First-principles data

crystal & symmetry & case & method & remark & net spin on all the As atoms [electrons] & net spin on all the B atoms [electrons] & net spin on all the O atoms [electrons] & net spin on all the Si atoms [electrons] \\
\hline
α-quartz SiO2 & P3221 & As-B pair (As_Si–B_Si), q = +1, S = 1/2, approximately C1 symmetry & HSE06 & HSE06, which gave the structure, may spread the hole too far & 0.00 & -0.02 & 1.02 & 0.00 \\